formula, space group, system, theory, remark, anisotropic ¹⁸³W hyperfine coupling constant b (A∥ = a + 2b) [MHz]
ZrHfO₄, Pc, "W-vacancy pair (W_Hf–V_Hf), polar orthorhombic phase, Hf and Zr in alternate (001) planes, charge -3, spin 1/2, about C1 symmetry, nucleus: W with 7 O at 1.82 to 2.32 Å, part of the defect and with the most spin", HSE06, "transition-metal guests' couplings missed their lab check; the orbital term is left out, and may be large; the isotropic part lacks core polarization; in a test radical the isotropic part was over 25% off the all-electron value", 32.9